formation of RhH₂Cl(CO)₂ from RhCl(CO)₂ and H₂ by gas-phase oxidative addition by ωB97M-V//ωB97X-D3(BJ) -> quantum tunnelling correction factor at 100 °C from the Eckart model for the highest transition state 1, quantum tunnelling correction factor at 200 °C from the Eckart model for the highest transition state 1, quantum tunnelling correction factor at 300 °C from the Eckart model for the highest transition state 1, quantum tunnelling correction factor at 400 °C from the Eckart model for the highest transition state 1
surface decomposition of AlFI₂* to AlFI* + I* on the Al termination of Al₃Ti(110) by harmonic transition-state theory on RPBE//rev-vdW-DF2 -> log10(kf/s⁻¹) at 200 °C 10.7, log10(kf/s⁻¹) at 300 °C 11.0, log10(kf/s⁻¹) at 400 °C 11.2, log10 of the reverse rate constant in s⁻¹ at 300 °C, per site at unit coverages 11.4, log10 of the reaction probability per gas-surface collision at 300 °C 0.0
polar orthorhombic ZrO₂ (space group Pca2_1) with 12.5% of the cations replaced by In and 12.5% by Ta, stress-free boundary conditions, one quasirandom Zr₂₄In₄Ta₄O₆₄ simulation cell, whole-cell polarization switching that swaps polar and spacer layers by DFT (LDA) (remark: not checked against measurements) -> ΔE(reversed − initial), same dopant site occupancy -0.2 meV per formula unit, Ps = ΔP/2 along the c axis 56.1 μC/cm²
amorphous ternary oxide containing indium and zinc in a mole ratio of 5 to 1, 12 non-hydroxyl O atoms (those within 4 Å of the defect) at interstitial H (charge +1; as a hydroxyl; nearest metals In at 2.6 Å, In at 2.7 Å, In at 2.9 Å, In at 3.0 Å and In at 3.2 Å) by DFT-r2SCAN (remark: not checked against measurements; a learned potential made the glass; without the cell's charged background, about 0.2 eV higher per unit of positive charge) -> average initial-state O 1s core-level binding energy shift relative to the same atoms in the defect-free structure 0.14 eV
the gas-phase dissociative electron attachment e⁻ + Mo(CO)3(PH3) → Mo(CO)3⁻ + PH3 by PBE0-D3(BJ)//ωB97X-D3(BJ) (remark: not checked against measurements) -> thermochemical threshold Eth(0 K) 0.06 eV
Si-decorated Σ3(112)/[1-10] STGB in fcc-Rh, sitting substitutionally on Rh positions, solute excess counted as 5.65 solute atoms per nm² by PBEsol + Landauer transport (remark: the same calculation in r2SCAN missed its lab check on pure metals' clean boundaries; the solute changed the boundary's structure; may not be converged) -> segregation-induced change in GB specific resistance 0.197 fΩ m², areal resistance 0.582 fΩ m², mean electron reflectance 57.2 %, Landauer conductance divided by cross-sectional area 0.9827 ×10¹⁵ S/m²
removal of one chlorine atom from an isolated GeHFCl molecule to leave GeHF by PBE0-D3(BJ)//ωB97X-D3(BJ) (remark: not checked against measurements) -> bond cleavage energy at 0 K 2.68 eV
amorphous SiO2 with 4.1 Si-CH3 per nm², surface Si atom (bonded to 2 O and C, and to O of the adsorbate; 1.8 Å below the adsorbate-free surface's top heavy atom) beside reacted butanal (turned into C5H11O (with CH3 from the slab, on Si)), coverage 0.69 per nm² by PBEsol ΔSCF on r2SCAN+rVV10 geometries (remark: its lab check passed, but had no case like this; one small patch, and a learned potential made the glass; other products may be lower) -> silicon 2p3/2 ionisation energy referred to the adsorbate-free surface's vacuum level after calibration against a single measured line 106.81 eV, Si 2p3/2 CLS relative to the substrate component -1.02 eV
oxygen vacancy in 1:1:4 amorphous In-Ga-Zn oxide (In:Ga:Zn cation ratio), sample #6, 156 atoms by DD-PBE0 + transition-state theory with r2SCAN prefactors (remark: a learned potential made the glass; not checked against measurements; corrected for the glass's own relaxation) -> activation energy of the defect diffusion coefficient, charge +2, 100–400 °C 1.74 eV, log10 of the Arrhenius prefactor of the diffusivity in cm²/s for charge +2 between 100 and 400 °C -1.7
gas-phase dissociative electron attachment e⁻ + AlH2(NEtMe) → AlH(NEtMe)⁻ + H by ωB97M-V//ωB97X-D3(BJ) (remark: not checked against measurements) -> thermochemical threshold Eth(0 K) 2.57 eV
second transition state in the aqueous cleavage of the Si-O bond of SiF3-OGe(OH)3 (a cluster model of SiGe's oxide) by HF2⁻, 3 further explicit waters, etchant at 1 mol/L, associative path; at this point: Si-F forms and 4 H transfers by B3LYP-D4/C-PCM -> distance between the central Si and the leaving O 1.716 Å, imaginary frequency (absolute value) 72 1/cm, internuclear distance of the nascent Si–F bond 2.293 Å, attack angle relative to the bond to the leaving group 84 degrees
a-Si₂N₂O surface with 1.7 NH₂ nm⁻², 3.4 OH nm⁻² and 3.4 NH nm⁻², MoCl5 adsorbed, simulation cell cross-section 1.18 nm² by optB88-vdW//r2SCAN+rVV10 (remark: not checked against measurements; includes a surface proton's move; one patch of a glass that a learned potential made; the slab has a lower form) -> molecular adsorption energy, E(surface + molecule) − E(surface) − E(molecule) -1.45 eV
CrB-type AlHf (Cmcm) by RPBE + Boltzmann transport (remark: the same calculation in r2SCAN missed its lab check) -> ρa(673 K), phonon-limited 38.2 μΩ cm, electron-phonon resistivity at 673 K along [010] 110 μΩ cm, c-axis phonon-limited resistivity at 673 K 91.6 μΩ cm, orientationally averaged phonon-limited resistivity at 673 K 65.0 μΩ cm
gaseous CI2, name: diiodomethylene by r2SCAN-D4//ωB97X-D3(BJ) -> IE_ad 7.97 eV
one Y atom on free-standing 1L 1H-MoS₂ with a 21.8°-misoriented 5-7 tilt boundary with Mo-Mo bonds, saddle-point geometry for through-sheet diffusion by r2SCAN+rVV10 -> distance of the atom from the monolayer mid-plane 0.68 Å, QTAIM charge of Y 1.53 e, m_Hirshfeld(Y) 0.00 μB, total magnetization 1 μB, shortest yttrium–sulfur distance 2.53 Å, shortest yttrium–molybdenum distance 2.63 Å
gas-phase reaction ZnF2 + H2S → ZnF(SH) + HF by ωB97M-V//PBE0-D3(BJ) (remark: not checked against measurements) -> heat of reaction at 298 K (ΔH, negative if exothermic) -33.1 kJ/mol, ΔrG (298 K, 1 bar) -36 kJ/mol, ΔrG (500 K, 1 bar) -38 kJ/mol, ΔrG (700 K, 1 bar) -40 kJ/mol
a-InGaZnO₄ model prepared by cooling at 270 K/ps, In atom (bonded to 5 O; 3.99 Å from the defect) at interstitial H (charge -1; as H on metal; nearest metals Ga at 1.6 Å, Zn at 2.3 Å, Zn at 2.5 Å, In at 3.1 Å and Ga at 3.1 Å) by DFT-r2SCAN (remark: such values missed their lab check, which had only other elements; a learned potential made the glass; usually not the lowest form at this charge) -> nuclear quadrupole interaction constant C_Q(¹¹⁵In) 315 MHz, quadrupolar asymmetry 0.59
gaseous MoOClI, name: chloroiodooxomolybdenum by ωB97X-D3(BJ) -> harmonic wave number ν̃ of vibration 1 of 6 in order of increasing energy 80 1/cm, harmonic wave number ν̃ of vibration 2 of 6 in order of increasing energy 102 1/cm, harmonic wave number ν̃ of vibration 3 of 6 in order of increasing energy 176 1/cm, harmonic wave number ν̃ of vibration 4 of 6 in order of increasing energy 267 1/cm, harmonic wave number ν̃ of vibration 5 of 6 in order of increasing energy 428 1/cm, harmonic wave number ν̃ of vibration 6 of 6 in order of increasing energy 1111 1/cm
α-AlF3(01-12) at its fivefold site, ligand transfer F* + Hhfac → hfac* + HF, which hands hfac to a top Al atom (originally bonded to 5 F), 1.92 nm² cell by r2SCAN+rVV10 (remark: not checked against measurements) -> E_ads of the reactant prior to reaction (more negative = stronger binding) -1.89 eV, E_rxn, isolated reactants to isolated products -1.24 eV
InH⁺ + NH₃ + 2e⁻ channel in electron ionization of gas-phase InH(NH₃) by B2GP-PLYP-D3(BJ)//ωB97X-D3(BJ) (remark: not checked against measurements) -> thermochemical threshold Eth(0 K) 8.32 eV
isolated neutral H–N atom pair, minimum-energy electronic state among those found by scalar-relativistic r2SCAN -> HOMO energy at 0.25 Å -9.83 eV, HOMO energy at 0.3 Å -9.58 eV, HOMO energy at 0.35 Å -9.41 eV, HOMO energy at 0.4 Å -9.28 eV, HOMO energy at 0.45 Å -9.17 eV, HOMO energy at 0.5 Å -9.08 eV
gas-phase silylation SiH2Cl2 + SiH2Cl2 → SiHCl2SiHCl2 + H2 by ωB97X-D3(BJ) -> H-Si distance (reacting bond in the reactant) 1.47 Å, H-Si Mayer bond order (reacting bond in the reactant) 0.94, Hirshfeld charge on the Si in the reactant 0.35 e
aqueous-phase Si-Si bond-breaking reaction of OH⁻ with the SiF-Si dimer of a nine-atom Si(100) cage saturated with hydrogen (a cluster model of silicon), explicit solvation by 3 further H2O, 1 mol dm⁻³ etchant, by an associative mechanism by ωB97M-V/C-PCM//B3LYP-D4 (remark: this method missed its lab check) -> G_rel of the product complex (25 °C, reference: infinitely separated reactants) -113.3 kJ/mol
a 5-atom Ag cluster on Ru(0001), with a quarter layer of O in hcp hollows (2×2), lowest form found, unreacted with the surface by DFT-PBEsol (remark: the same calculation in r2SCAN+rVV10 missed its lab check; a larger cell may hold a lower, longer shape) -> binding energy per atom relative to isolated adatoms (positive = bound) 0.17 eV, detachment energy of one atom to an isolated adatom 0.24 eV, formation energy per atom relative to the bulk metal 0.40 eV, Eb = (E_slab + n E_atom − E_cluster/slab)/n 2.69 eV, reaction energy for dissociation into adsorbed fragments of 3 and 2 atoms 0.15 eV
Si(100)-(2×1) with one Br on each dimer atom, with adsorbed AlMe3, adsorbed without dissociation, 0.85/nm² by r2SCAN+rVV10 (remark: at best metastable, as a reacted form is lower in r2SCAN+rVV10) -> total Bader charge summed over the adsorbate atoms, net of nuclear charge -0.01 e, change in vacuum level on adsorption 0.20 eV
CHFCl⁺ formation from gas-phase CHFClBr (e⁻ + CHFClBr → CHFCl⁺ + Br + 2e⁻) by B2GP-PLYP-D3(BJ)//ωB97X-D3(BJ) (remark: this method's mean absolute error is over its lab check's limit) -> thermochemical threshold Eth(0 K) 11.07 eV
a Ga vacancy near the interface of Al2O3 on GaN(0001), 3.4 Å into the GaN from interface 1, the Ga face, (0001), of GaN against Al2O3, at a site bonded to 4 N, Fermi level at the VBM of GaN, against α-Ga by DFT-r2SCAN (remark: one site in one model; the defect moves or rebonds away from this site; includes a wider rearrangement of the stack; not converged with the cell's size; not checked against measurements) -> formation energy of the defect with charge q = +4 3.84 eV, formation energy of the defect with charge q = +3 3.72 eV, formation energy of the defect with charge q = +2 4.60 eV
bare Au(111), ordered monolayer of the thiol C11H24S (R-SH → RS* + ½ H2, R = undecyl), 4.58 molecules per nm², 1 per cell by r2SCAN+rVV10 on rev-vdW-DF2 geometries (remark: this kind of calculation missed its lab check; without the metal adatoms that real thiolates bind; such changes were mostly too negative; without the herringbone reconstruction) -> work function difference (coated minus uncoated) -1.40 eV
gaseous Mo(O)Et⁺, singlet, rearranged, cation of: ethyloxomolybdenum by B2GP-PLYP-D3(BJ)//ωB97X-D3(BJ) (remark: a ground state's spin is unsure) -> relative electronic energy of the triplet (singlet = 0) 0.03 eV
polar dissociation of an isolated C₆F₆ molecule to C₆F₅⁺ and F⁻ by electron impact, parent molecule: hexafluorobenzene by B2GP-PLYP-D3(BJ)//ωB97X-D3(BJ) (remark: not checked against measurements; a ground state's spin is unsure) -> thermochemical threshold Eth(0 K) 11.55 eV
CH₂C(CH)CH₂ on Si-terminated tetragonal MoSi₂(112) by rev-vdW-DF2 (remark: this method missed its lab check) -> formation energy relative to CH₄(g) and H₂(g) 3.36 eV
the gas-phase reaction SiCl3(O2CH) → SiHCl3 + CO2 by r2SCAN-D4//PBE0-D3(BJ) (remark: not checked against measurements) -> heat of reaction at 298 K (ΔH, negative if exothermic) 55.0 kJ/mol